{"compound": "In2O3", "space_group": "Pbca", "method": "DFT (PBE)", "theoretical bandgap energy [eV]": 0.88, "measured": "In2O3 (cubic, Ia-3): band gap 2.8 eV (direct)"}
{"compound": "matlockite-type CaFCl", "system": "at 2.5 GPa", "method": "GW (G0W0 from PBE)", "theoretical bandgap energy [eV]": 8.91}
{"compound": "ordered LiTa0.5Nb0.5O3", "space_group": "C2, monoclinic", "system": "-0.75% biaxial strain in the (001) plane", "method": "DFT (PBE)", "conduction-band effective mass [m_0]": 2.30}
{"compound": "PX-phase PbTiO3", "method": "r²SCANh", "theoretical Eg^dir [eV]": 3.514}
{"compound": "Li4SbNbO6", "space_group": "C2", "method": "DFT (PBE)", "V/N [Å³/atom]": 10.9}
{"compound": "GeMoN2F4", "space_group": "Amm2, orthorhombic", "method": "PET-MAD-S 1.6+D3(BJ) (machine-learned potential)", "formation energy [eV per atom]": -1.64}
{"compound": "NiAg2Cu4", "space_group": "I4mm, tetragonal", "system": "-4.5% biaxial strain in the (001) plane, other dimensions held", "method": "revTPSS", "density of states within about 0.2 eV of the Fermi energy [states/eV per atom]": 0.336}
{"compound": "ordered In0.5Ga0.5Sb", "space_group": "Cc, monoclinic", "method": "DFT (PBEsol)", "formation energy [eV per atom]": -0.07}
{"compound": "Sn2BiSb3Te8", "space_group": "Cm, monoclinic", "system": "+1.5% biaxial strain in the (100) plane, other dimensions held", "method": "rev-vdW-DF2", "ΔE vs. the undeformed cell [meV atom⁻¹]": 4.089, "direction-averaged in-plane stress σip (positive for tension) [GPa]": 1.294}
{"compound": "Hf2WTiO8", "space_group": "C2/m, monoclinic", "system": "+1.6% biaxial strain in the (010) plane", "method": "DFT (PBE)", "remark": "doubtful", "density of states within about 0.4 eV of the Fermi energy [states/eV per atom]": 0.521}
{"compound": "AlSc2N3", "space_group": "C2/m, monoclinic", "method": "TPSS", "theoretical bandgap energy [eV]": 0.39}
{"compound": "Na2CaCrF7", "space_group": "Ima2, orthorhombic", "method": "DFT (r2SCAN)", "magnetization M [μ_B/atom]": 0.27}